{"formula": "MoF3", "sg": "R-3c", "xc": "Meep, on r2SCAN with the gap of HSE06", "wire-grid extinction ratio (ER) at λ = 365 nm [dB]": 0.0, "365 nm transmittance as a wire-grid polarizer [%]": 96}